Computed values

intermediate state in Sc-N bond cleavage by H₃PO₄(aq) in ScN modeled as the cluster Sc(OH)₂(H₂O)-NHSc(OH)₂(H₂O), 3 further explicit waters, etchant at 1 mol/L, a path on which the metal first binds the new group; at this point: with the bond whole and a new group other than water on the metal; ωB97M-V/SMD//B3LYP-D4; Wiberg bond order between the central Sc and the leaving N: 0.48; IAO-derived charge of the scandium center: 1.36 e; partial charge on the leaving nitrogen from intrinsic atomic orbital analysis: -1.01 e